DFT results

| formula | symmetry | functional | magnetic moment [μB per atom] |
|---|---|---|---|
| Ra2SrTi2O7 | I4/mmm | r²SCAN | 0.00 |
| Li2CdGeO4 | P2_1 | HSEsol | 0.00 |